tetragonal (P42/nmc) phase of Hf0.5Zr0.5O2 doped with Al on 6.25% of cation sites, with 1.56% of the O sites vacant for charge compensation, 0 GPa, Hf15Zr15Al2O63 quasirandom supercell, single configuration
functional: r2SCAN+rVV10
remark: the tetragonal cell is distorted, and is tetragonal only on average
crystal density: 8.018 g/cc

amorphous SiOCN with 11% H
functional: r2SCAN+rVV10
remark: the glass is a bond-switching model
volumetric mass density: 2.35 g/cc

cobalt disilicide (CoSi2) (space group Fm-3m), random substitution of silicon by boron, concentration 9% on the silicon sublattice, 5.8 per 100 sites overall
functional: DFT (PBEsol)
remark: many defects may have changed form on relaxing
crystal density: 5.13 g/cc
(V − V_perfect)/V_perfect at equal number of lattice sites (uncertainty ≥ 0.5 pp): -3.4 %

solid Ir(C16H27)(C2H4)2 (C16H27 has SMILES Cc1c(C(C)C)c(C(C)C)[c-](C)c1C(C)C), molecular crystal, space group P21/c, 4 formula units per primitive cell, hypothetical packing copied from the Rh analogue
functional: rev-vdW-DF2
ρ_calc: 1.670 g/cc
unit-cell length along the unique axis: 16.256 angstrom

tetragonal (P42/nmc) ZrO2 with La on 6.25% of the cation sites and compensating vacancies on 1.56% of the O sites, clamped to the polar phase's (111) plane at +3% biaxial strain, in its own lowest orientation, one quasi-random Zr30La2O63 cell
functional: r2SCAN+rVV10
remark: the tetragonal cell is distorted, and is tetragonal only on average
crystal density: 5.898 g/cc
effective polar phonon wavenumber: 213 cm⁻¹

monoclinic (P21/c) Hf0.5Zr0.5O2 with Ge on 6.25% of the cation sites, clamped to the polar phase's (001) plane at +3% biaxial strain, in its own lowest orientation, one quasi-random Hf15Zr15Ge2O64 cell
functional: r2SCAN+rVV10
crystal density: 7.703 g/cc
effective polar phonon wavenumber: 333 cm⁻¹

monoclinic P21/c HfO2 with 18.8% cation-site Yb doping and 4.69% of O sites vacant for charge compensation, 0 GPa, Hf26Yb6O61 quasirandom supercell, single configuration
functional: r2SCAN+rVV10
crystal density: 9.856 g/cc
effective polar phonon wavenumber: 336 cm⁻¹

solid Ru(C10H14)(C10H8) (C10H14 has SMILES CC1=CCC2C=CCC1C2, C10H8 has SMILES c1ccc2ccccc2c1), P21/c phase, molecular solid, 4 formula units in each primitive cell
functional: rev-vdW-DF2
ρ_calc: 1.673 g/cc
unit-cell length along the unique axis: 10.343 angstrom

copper dialuminide (CuAl2) (space group I4/mcm), site-exchange disorder, degree of long-range order η = 0.51, 1 for perfect order, 0 for a random alloy
functional: DFT (PBEsol)
remark: the lattice partly rebuilt itself on relaxing; a cell changed shape, which a film might not allow
crystal density: 4.40 g/cc
(V − V_perfect)/V_perfect at equal number of lattice sites (uncertainty ≥ 0.5 pp): 2.1 %

tetragonal (P42/nmc) HfO2 with Mg on 6.25% of the cation sites and Ta on 12.5% of the cation sites, stress-free, one quasi-random Hf26Ta4Mg2O64 cell
functional: r2SCAN+rVV10
remark: the tetragonal cell is distorted, and is tetragonal only on average
crystal density: 10.193 g/cc
effective polar phonon wavenumber: 197 cm⁻¹

polar orthorhombic Hf0.5Zr0.5O2 (space group 29) with cation-site La at 6.25% and compensating O vacancies on 1.56% of the O sublattice, (001) film, -2% biaxial strain, one Hf15Zr15La2O63 SQS
functional: r2SCAN+rVV10
crystal density: 8.315 g/cc
effective polar phonon wavenumber: 291 cm⁻¹

monoclinic P21/c Hf0.5Zr0.5O2 with 3.12% cation-site Ba doping and 1.56% of O sites vacant for charge compensation, 0 GPa, Zr16Hf15BaO63 quasirandom supercell, single configuration
functional: r2SCAN+rVV10
crystal density: 7.858 g/cc
effective polar phonon wavenumber: 340 cm⁻¹

solid Zr2(C8H14NO2)2(OiPr)6 (C8H14NO2 has SMILES COCCN=C(C)C=C(C)[O-]), molecular solid, P-1, 1 f.u. per primitive cell
functional: rev-vdW-DF2
ρ_calc: 1.377 g/cc

gadolinium-doped wurtzite GaN (8.33% of cation sites), (0001) film, -2% biaxial strain, one Ga44Gd4N48 SQS
functional: r2SCAN+rVV10
crystal density: 6.567 g/cc
effective frequency of polar phonons polarized perpendicular to c: 555 cm⁻¹
effective polar-mode frequency along the c-axis: 521 cm⁻¹

ruthenium metal (Ru) (space group P63/mmc), random substitution of ruthenium by aluminum, 12.0 defects per 100 lattice sites
functional: DFT (PBEsol)
crystal density: 11.5 g/cc
(V − V_perfect)/V_perfect at equal number of lattice sites (uncertainty ≥ 0.5 pp): 0.7 %

polar orthorhombic Hf0.5Zr0.5O2 (space group 29) with cation-site Er at 6.25% and compensating O vacancies on 1.56% of the O sublattice, (111) film, +2% biaxial strain, one Hf15Zr15Er2O63 SQS
functional: r2SCAN+rVV10
crystal density: 8.085 g/cc
effective polar phonon wavenumber: 276 cm⁻¹

solid Al(NMe3)2Cl3, molecular crystal, orthorhombic, sp. gr. Pnma, 4 f.u. per unit cell
functional: rev-vdW-DF2
ρ_calc: 1.393 g/cc
minimum cell length: 9.420 angstrom
middle lattice constant: 9.914 angstrom
largest unit cell dimension: 12.845 angstrom

tetragonal (P42/nmc) phase of ZrO2 doped with Gd on 12.5% of cation sites, with 3.12% of the O sites vacant for charge compensation, epitaxially strained to the (111) plane of the polar phase at +2% biaxial strain, in its own lowest-energy orientation, single Zr28Gd4O62 SQS
functional: r2SCAN+rVV10
remark: the tetragonal cell is distorted, and is tetragonal only on average
crystal density: 6.186 g/cc
effective polar phonon wavenumber: 233 cm⁻¹

Si-doped tetragonal Hf0.5Zr0.5O2 (P42/nmc) with 6.25% of the cation sites substituted, epitaxially strained to the (001) plane of the polar phase at -1% biaxial strain, in its own lowest-energy orientation, single Hf15Zr15Si2O64 SQS
functional: r2SCAN+rVV10
remark: the tetragonal cell is distorted, and is tetragonal only on average
crystal density: 8.059 g/cc
effective polar phonon wavenumber: 263 cm⁻¹

boron-doped wurtzite GaN (4.17% of cation sites), 0 GPa, Ga46B2N48 quasirandom supercell, single configuration
functional: r2SCAN+rVV10
crystal density: 6.116 g/cc
effective frequency of polar phonons polarized perpendicular to c: 562 cm⁻¹
effective polar-mode frequency along the c-axis: 541 cm⁻¹

wurtzite GaN with 12.5% Zn and 12.5% Sn on the cation sublattice, 0 GPa, Ga36Zn6Sn6N48 quasirandom supercell, single configuration
functional: r2SCAN+rVV10
crystal density: 6.268 g/cc
effective frequency of polar phonons polarized perpendicular to c: 520 cm⁻¹
effective polar-mode frequency along the c-axis: 493 cm⁻¹

wurtzite AlN with 12.5% Ga and 12.5% Gd on the cation sublattice, 0 GPa, Al36Ga6Gd6N48 quasirandom supercell, single configuration
functional: r2SCAN+rVV10
crystal density: 4.580 g/cc
effective frequency of polar phonons polarized perpendicular to c: 593 cm⁻¹
effective polar-mode frequency along the c-axis: 537 cm⁻¹

nickel monosilicide (NiSi) (space group Pnma), random substitution of silicon by phosphorus, concentration 24% on the silicon sublattice, 12.0 per 100 sites overall
functional: DFT (PBEsol)
crystal density: 6.16 g/cc
(V − V_perfect)/V_perfect at equal number of lattice sites (uncertainty ≥ 0.5 pp): -0.3 %

wurtzite AlN with 12.5% Li and 12.5% Ta on the cation sublattice, 0 GPa, Al36Li6Ta6N48 quasirandom supercell, single configuration
functional: r2SCAN+rVV10
crystal density: 4.433 g/cc